Simulation summary

Q: What does r2SCAN+rVV10 give for a top La atom (originally bonded to 8 Cl) carrying 3 CF3COO (the surface has 3 Cl fewer) on (10-10) LaCl3 surface (1.96 nm² supercell)?
A: The Bader charge of the La atom is 2.24 e, the total Bader charge of the ligands is -2.35 e, the outward displacement of the La atom is -0.02 Å, the length of the La atom's shortest bond to the surface is 2.90 Å and the number of the La atom's remaining bonds to the surface is 5.

Task: estimate the DFT-r2SCAN result for La on C's site in Si2CN4 (Aea2).
Answer: Bader charge of the La atom (defect charge +3) 1.98 e, Bader charge of the La atom (defect charge +2) 2.01 e, Bader charge of the La atom (defect charge +1) 1.96 e, Bader charge of the La atom (defect charge -1) 1.93 e and Bader charge of the La atom (defect charge -2) 1.96 e